| compound | space group | system | theory | conduction-band effective mass [m₀] |
|---|---|---|---|---|
| ordered CdMnS$_{0.5}$Se$_{1.5}$ | P1 | uniaxially strained by +2.4% along [001] | GGA-PBEsol | 0.20 |